{"compound": "trigonal Ga2NSb", "space_group": "P3m1, No. 156", "method": "DFT-PBE", "remark": "without LO-TO splitting", "highest phonon wavenumber at q = 0 (without LO–TO splitting) [1/cm]": 500}
{"compound": "trigonal AgCuSnBi", "space_group": "P3m1, No. 156", "method": "PET-OMat-S (machine-learned potential)", "volume [A^3/atom]": 23.2}
{"compound": "cubic Cd2V2O7", "space_group": "Fd-3m, No. 227", "method": "DFT-PBE", "remark": "doubtful", "directionally averaged hole effective mass (harmonic mean) [m₀]": 0.908}
{"compound": "cubic ZnTiAg2", "space_group": "Fm-3m, No. 225", "method": "r2SCAN+SOC", "ΔEf [eV/atom]": 0.01}
{"compound": "rock-salt AlN", "system": "at 3 GPa", "method": "DFT (r2SCAN)", "static relative permittivity": 17.2, "expt.": "AlN (phase not stated) at ambient pressure: static permittivity 8.5 (ceramic, solid-phase sintered)"}
{"compound": "tetragonal RuFe2Pd", "space_group": "P4/mmm, No. 123", "method": "MACE-MPA-0 (machine-learned potential)", "remark": "not the ground state; without LO-TO splitting", "highest phonon wavenumber at q = 0 (without LO–TO splitting) [1/cm]": 210}
{"compound": "orthorhombic Pd4Ni2Ge3", "space_group": "Amm2, No. 38", "method": "DFT-PBE", "ΔEf [eV/atom]": -0.38}
{"compound": "SnS", "system": "sheet", "method": "DFT (LDA)", "CBM depth below vacuum [eV]": 3.41}
{"compound": "tetragonal TiYAl2O6", "space_group": "P4/mmm, No. 123", "system": "at 20 GPa", "method": "hybrid DFT (HSE06)", "max. atomic spin moment ms [μB]": 0.958}
{"compound": "tetragonal SrPbTi2O6", "space_group": "P4mm, No. 99", "method": "MACE-MPA-0 (machine-learned potential)", "volume [A^3/atom]": 12.6}
{"compound": "In2AlAsSb2", "space_group": "Imm2", "system": "-3% biaxial strain in the (001) plane", "method": "DFT (LDA)", "lowest zone-centre optic mode frequency (negative when imaginary) [1/cm]": 33.80}
{"compound": "Ga4TeSeS2", "system": "free-standing 2D crystal, +4% biaxial strain in its plane", "method": "r2SCAN+D3(BJ)", "me* [m₀]": 0.20}
{"compound": "tetragonal RuNiGe2", "space_group": "P4/mmm, No. 123", "method": "DFT-PBE", "remark": "without LO-TO splitting", "highest phonon wavenumber at q = 0 (without LO–TO splitting) [1/cm]": 245}
{"compound": "rhombohedral Cr2S3", "space_group": "R-3, No. 148", "system": "+2.4% uniaxial strain along [0001]", "method": "DFT (r2SCAN)", "max. atomic spin moment ms [μB]": 2.465, "expt.": "unstrained Cr2S3 (β, R-3): ordered moment 1.82 μB (for Cr, 4.2 K, Cr III site)"}
{"compound": "monoclinic TiIrBr6", "space_group": "C2/c, No. 15", "method": "DFT (r2SCAN)", "net magnetization [μ_B/atom]": 0.12}
{"compound": "rhombohedral Cu2InAlO4", "space_group": "R-3m, No. 166", "system": "+2% uniaxial strain along [0001]", "method": "DFT-PBEsol", "a [Å]": 3.039, "lattice constant c [Å]": 35.25, "density [g/cm^3]": 5.880, "mean NN distance [Å]": 1.912, "d_min(Cu–first shell) [Å]": 1.859, "longest Cu–X distance (X = first-shell neighbor) [Å]": 1.869}